With optB88-vdW//rev-vdW-DF2, we obtain for the reaction CH3OH* → CH3O* + H* on Mo(321) precovered with 1.2 PhEt per nm² (1.67 nm² cell, PhEt: ethylbenzene) (remark: the same calculation in rev-vdW-DF2 missed its lab check on clean surfaces' barriers) a reaction barrier measured from the adsorbed reactant of 0.26 eV and a reverse reaction barrier with respect to separately adsorbed products of 2.14 eV. With r²SCAN+rVV10//rev-vdW-DF2, we obtain for the surface reaction SiCl₄(ads) → SiCl₃(ads) + Cl(ads) on CoSi(100) (Co/Si termination, Co precoverage 20.5 nm⁻²) (cell cross-section 1.17 nm^2) (remark: the same calculation in rev-vdW-DF2 missed its lab check on clean surfaces' barriers; the energy of spin polarization is rev-vdW-DF2's; the slab's lower magnetic state isn't used; further bonds break past the saddle) a reaction barrier measured from the adsorbed reactant of 0.25 eV and an apparent activation barrier, referenced to the gas-phase reactant of -0.67 eV. Calculations on the reaction Co(tmeda)Cl* → CoCl* + tmeda* on Co/Si-terminated CoSi2(110) (tmeda: tetramethylethylenediamine) with RPBE//rev-vdW-DF2 (remark: DFT didn't follow the whole path) yield a reaction barrier measured from the adsorbed reactant of 0.87 eV. With optB88-vdW//rev-vdW-DF2, we obtain for the reaction Ir(MeCp)(cod)* → Ir(cod)* + (MeCp)* on Ir(211) precovered with 7.7 NH per nm² (1.82 nm² cell, cod: 1,5-cyclooctadiene) (remark: the same calculation in rev-vdW-DF2 missed its lab check on clean surfaces' barriers) a reaction barrier measured from the adsorbed reactant of 1.13 eV. With RPBE//rev-vdW-DF2, we obtain for the reaction RuCl2(CO)3* → RuCl2(CO)2* + CO* on Al-terminated RuAl(100) precovered with 14.9 Al per nm² (1.07 nm² cell) (remark: it may split as it lands; the layer is metastable; only an estimate, as no saddle converged; further bonds break past the saddle) a reaction barrier measured from the adsorbed reactant of 0.73 eV. With optB88-vdW//rev-vdW-DF2, we obtain for AlF₂I(ads) → AlF₂(ads) + I(ads) on Al-terminated Ni₂Al₃(101̄1) (remark: the same calculation in rev-vdW-DF2 missed its lab check) a reaction barrier measured from the adsorbed reactant of 0.27 eV and an apparent activation barrier, referenced to the gas-phase reactant of -2.52 eV. Calculations on C₂H₅(ads) → C₂H₄(ads) + H(ads) on Si-terminated Mo₅Si₃(110) with RPBE//rev-vdW-DF2 yield a reaction barrier measured from the adsorbed reactant of 1.39 eV. With rev-vdW-DF2, we obtain for the reaction Mo(N(CH3)2)4* → Mo(N(CH3)2)3* + N(CH3)2* on Si-terminated tetragonal MoSi2(112) precovered with 1.2 N(CH3)2 per nm² (cell cross-section 1.65 nm^2) (remark: this method missed its lab check on clean surfaces' barriers; the saddle has no imaginary mode on a rigid slab; the barrier may be too low, as DFT didn't follow the whole path) a reaction barrier measured from the adsorbed reactant of 0.01 eV, a reverse reaction barrier with respect to separately adsorbed products of 2.43 eV and an apparent activation barrier, referenced to the gas-phase reactant of -3.19 eV. With optB88-vdW//rev-vdW-DF2, we obtain for the reaction Ru(PhEt)(chd)* → Ru(PhEt)* + chd* on Ru(0001) precovered with 7.5 O per nm² (1.59 nm² cell, PhEt: ethylbenzene, chd: 1,3-cyclohexadiene) (remark: the same calculation in rev-vdW-DF2 missed its lab check on clean surfaces' barriers; the path may rise further; only an estimate, as no saddle converged) a reaction barrier measured from the adsorbed reactant of 1.08 eV. Calculations on the reaction Rh(hfac)(CO)2* → Rh(hfac)(CO)* + CO* on Rh(211) precovered with 4.5 Si per nm² (1.78 nm² cell, hfac: hexafluoroacetylacetonate) with r²SCAN+rVV10//rev-vdW-DF2 (remark: the same calculation in rev-vdW-DF2 missed its lab check on clean surfaces' barriers; DFT didn't follow the whole path; the slab's lower magnetic state isn't used) yield a reaction barrier measured from the adsorbed reactant of 0.29 eV and an apparent activation barrier, referenced to the gas-phase reactant of -4.05 eV. Calculations on the reaction Si₃H₈* → SiH₃SiH₂SiH₂* + H* on Ni-terminated δ-Ni₂Si(100) (axes b < a < c) precovered with 2.9 PF₃ per nm² (cell cross-section 1.05 nm^2) with r²SCAN+rVV10//rev-vdW-DF2 (remark: the same calculation in rev-vdW-DF2 missed its lab check on clean surfaces' barriers; the layer rearranges into a higher form than its reference, and a lower one may exist; an adsorbate has partly split; it may split as it lands) yield a reaction barrier measured from the adsorbed reactant of 0.04 eV. Calculations on the reaction Cu(acac)2* → Cu(acac)* + acac* on Al-terminated θ-CuAl2(001) (acac: acetylacetonate) with r²SCAN+rVV10//rev-vdW-DF2 (remark: the same calculation in rev-vdW-DF2 missed its lab check; the surface itself rearranges; the saddle has no imaginary mode on a rigid slab; it probably has a faster way to split; an earlier saddle may be higher) yield a reaction barrier measured from the adsorbed reactant of 0.55 eV. With r²SCAN+rVV10//rev-vdW-DF2, we obtain for the dissociation of adsorbed SiH₃Br into adsorbed SiH₃ and Br on Si/Ti-terminated C54 TiSi₂(131) (a < b < c setting) (remark: the same calculation in rev-vdW-DF2 missed its lab check; the saddle has no imaginary mode on a rigid slab; it probably has a faster way to split; the saddle is mainly another motion than the bond's breaking) a reaction barrier measured from the adsorbed reactant of 0.58 eV and an apparent activation barrier, referenced to the gas-phase reactant of -1.13 eV. With rev-vdW-DF2, we obtain for the reaction AlCpCl2* → AlCpCl* + Cl* on Al-terminated NiAl(100) (remark: this method missed its lab check; an adsorbate's ring lies on the surface, and has nearly left its metal) a reaction barrier measured from the adsorbed reactant of 0.32 eV. Calculations on the elementary step SiH₂I₂* → SiH₂I* + I* on the F-precovered (10.1 per nm²) Si-terminated RhSi(011) surface of MnP type, axes b < a < c (cell cross-section 1.58 nm^2) with rev-vdW-DF2 (remark: this method missed its lab check on clean surfaces' barriers; the surface itself rearranges; the layer rearranges into a lower form than its reference; the layer has a lower arrangement that the search missed; the barrier may be too high, as the path starts above the reactants' lowest state; counts from the reactant's rearranged layer; the top may be too high, as its layer is in a higher form than the reactant's; may include a further rebuilding of the surface) yield a reaction barrier measured from the adsorbed reactant of 3.14 eV. Calculations on the reaction SiH2Cl2* → SiHCl2* + H* on Ni/Si-terminated NiSi(111) precovered with 0.6 iPr-dad per nm² (1.54 nm² cell, iPr-dad: 1,4-diisopropyl-1,4-diazabutadiene) with optB88-vdW//rev-vdW-DF2 (remark: the same calculation in rev-vdW-DF2 missed its lab check on clean surfaces' barriers) yield a reaction barrier measured from the adsorbed reactant of 0.37 eV, a reverse reaction barrier with respect to separately adsorbed products of 1.73 eV and an apparent activation barrier, referenced to the gas-phase reactant of -0.19 eV. Calculations on the reaction HF* → F* + H* on Al/Cu-terminated η2-CuAl(001) (axes b < c < a) with optB88-vdW//rev-vdW-DF2 (remark: the same calculation in rev-vdW-DF2 missed its lab check) yield a reaction barrier measured from the adsorbed reactant of 0.06 eV and an apparent activation barrier, referenced to the gas-phase reactant of -0.35 eV. Calculations on CH₃NH* → CH₃* + NH* on aluminum-terminated D0₂₃-phase ZrAl₃(110) with optB88-vdW//rev-vdW-DF2 (remark: the same calculation in rev-vdW-DF2 missed its lab check) yield a reaction barrier measured from the adsorbed reactant of 2.05 eV. With r²SCAN+rVV10//rev-vdW-DF2, we obtain for scission of surface-bound W(CH₃)(CH) into surface-bound W(CH) and CH₃ on W(110) (remark: the same calculation in rev-vdW-DF2 missed its lab check) a reaction barrier measured from the adsorbed reactant of 0.68 eV. With r²SCAN+rVV10//rev-vdW-DF2, we obtain for the reaction PFO* → PF* + O* on Pt(111) (remark: the same calculation in rev-vdW-DF2 missed its lab check) a reaction barrier measured from the adsorbed reactant of 1.97 eV. Calculations on the reaction Si2Cl6* → SiCl2SiCl3* + Cl* on Si-terminated NiSi2(111) precovered with 15.6 Si per nm² (1.15 nm² cell) with r²SCAN+rVV10//rev-vdW-DF2 (remark: the same calculation in rev-vdW-DF2 missed its lab check on clean surfaces' barriers) yield a reaction barrier measured from the adsorbed reactant of 0.64 eV and an apparent activation barrier, referenced to the gas-phase reactant of 0.17 eV.